DFT results

Task: estimate the RPBE result for Co diffusion along the symmetric tilt grain boundary of hcp Ru with boundary plane (11-22) and tilt axis [1-100] (remark: the same calculation in r2SCAN missed its lab check).
Answer: energy change on segregation from the lowest-energy site in bulk Ru (negative if energetically favourable) -0.10 eV

Q: What does RPBE give for Co diffusion along the coincident-site Ru(0001)/TiN(111) heterointerface (Ti-terminated TiN) (16:13 surface unit cells, twist angle 13.9°, in-plane strain in TiN of 0.3% and 0.3%) (remark: the same calculation in r2SCAN missed its lab check; an idealized interface)?
A: The energy change on segregation from the lowest-energy site in bulk Ru (negative if energetically favourable) is -0.38 eV.

Q: What does RPBE give for Cu diffusion along the coincidence interface of Ru(0001) with Si-terminated 3C-SiC(111) (4:3 surface unit cells, twist angle 30°, in-plane strain in SiC of 1.4% and 1.4%) (remark: the same calculation in r2SCAN missed its lab check; an idealized interface; metastable, as the host can rebuild around the defect)?
A: The energy change on segregation from the lowest-energy site in bulk Ru (negative if energetically favourable) is -0.68 eV.

Task: estimate the r²SCAN result for N diffusion along the coincidence interface of Ru(0001) with N-terminated wurtzite AlN(000-1) (4:3 surface unit cells, twist angle 30°, in-plane strain in AlN of 0.5% and 0.5%) (remark: this method missed its lab check; an idealized interface).
Answer: energy change on segregation from the lowest-energy site in bulk Ru (negative if energetically favourable) -0.63 eV